Simulation summary

crystal	space group	case	functional	remark	substitution energy [eV]
Cd7S2Se3Te2	Cm	Bi substituting for Te (site 1 of 2), 1 in 6	r2SCAN	-	2.0
Mn5Si3-type Ti5Si3	-	ruthenium incorporated on the titanium sublattice (Ru_Ti) (15-fold site), 1 of 20 replaced	optB86b-vdW	doubtful: it includes the strain energy of another functional's geometry	0.7
rhombohedral ordered Ga0.75Al0.25N	#160	carbon incorporated on the nitrogen sublattice (C_N) (site 4 of 4), 1 of 16 replaced	PBEsol	-	4.5
Nb6WAl	Pm-3	Ga substituting for Al, 1 in 4	r2SCAN+SOC	doubtful: it includes the strain energy of another functional's geometry	-0.1
trigonal YZr3C2S2	#156	phosphorus incorporated on the carbon sublattice (P_C) (next to 6 Zr), 1 of 8 replaced	HSE06	-	-0.3
Cu2ZnGeTe4	I-42m	Hf substituting for Zn, 1 in 4	r2SCAN	-	0.4
tetragonal CaZrIr4Si4	#123	aluminum incorporated on the silicon sublattice (Al_Si) (site 2 of 2), 1 of 16 replaced	PBEsol	-	0.7
tetragonal Zr2Si	#140	indium incorporated on the silicon sublattice (In_Si), 1 of 8 replaced	TM	doubtful: it includes the strain energy of another functional's geometry	2.4
triclinic CaGe2O5	-	titanium incorporated on the germanium sublattice (Ti_Ge) (site 2 of 3), 1 of 12 replaced	HSE06	-	-4.7
luzonite Cu3AsS4	-	iridium incorporated on the arsenic sublattice (Ir_As), 1 of 4 replaced	PBEsol	-	0.2
CsKPdH4	I-4m2	Rb substituting for Cs, 1 in 4	r2SCAN	-	-0.1
tetragonal BaCu2O2	#141	gold incorporated on the copper sublattice (Au_Cu), 1 of 12 replaced	r2SCAN	-	0.5
hexagonal Nb5Si3	#193	manganese incorporated on the silicon sublattice (Mn_Si), 1 of 12 replaced	HSE06	doubtful: it includes the strain energy of another functional's geometry	4.1
monoclinic ordered In0.5Ga0.5Sb	#6	germanium incorporated on the antimony sublattice (Ge_Sb) (site 5 of 6), 1 of 12 replaced	HSE06	doubtful: it includes the strain energy of another functional's geometry	0.9
trigonal GaAl5As5Sb	#156	selenium incorporated on the antimony sublattice (Se_Sb), 1 of 4 replaced	r2SCAN+rVV10	doubtful	-0.6
wurtzite GaN	#186	vanadium incorporated on the gallium sublattice, 1 of 24 replaced	r2SCAN	-	0.0